Calculated properties

[LDA] intermetallic ZrRhAl5 in P4/mmm, neutral missing rhodium atom, supercell of 28 atoms: DOS within ~0.4 eV of EF = 0.349 states/eV per atom
[PBEsol] intermetallic La3Pt4Cd4 in Immm: DOS within ~0.4 eV of EF = 0.544 states/eV per atom
[mBEEF] intermetallic Pd3In in Pm-3m, substitutional iron impurity at the indium site, 1 of 8 replaced: DOS within ~0.4 eV of EF = 0.716 states/eV per atom, spin polarization P close to the Fermi level = -8.84 %, M_tot per cell = 5.832 μ_B, largest single-site spin moment (m_max) = 3.570 μ_B
[r2SCAN] Sc3Fe2RuSi3 (scandium iron ruthenium silicide) in Amm2 (remark: doubtful: it relaxed to a cell whose proportions differ from the given one's by over 8%): DOS within ~0.4 eV of EF = 0.637 states/eV per atom, spin polarization P close to the Fermi level = -28.20 %, largest single-site spin moment (m_max) = 2.557 μ_B
[r2SCAN] copper aluminate in I4_1/amd, substitutional gold impurity at the copper site, 1 of 4 replaced (remark: doubtful: the run may have ended in a false, metastable or unconverged electronic or spin state): DOS within ~0.4 eV of EF = 0.275 states/eV per atom, spin polarization P close to the Fermi level = -37.66 %, M_tot per cell = 2.901 μ_B, largest single-site spin moment (m_max) = 0.676 μ_B
[r2SCAN] Ti4Rh3Co in P4/mmm, Zr substituting for Ti (13-fold site), 1 in 16: DOS within ~0.4 eV of EF = 0.951 states/eV per atom, spin polarization P close to the Fermi level = 12.15 %, largest single-site spin moment (m_max) = 1.454 μ_B
[rev-vdW-DF2] W2B3 (tungsten boride) in Imm2: DOS within ~0.4 eV of EF = 0.272 states/eV per atom
[r2SCAN] MgCu2Zn4 in I4/mmm: DOS within ~0.4 eV of EF = 0.283 states/eV per atom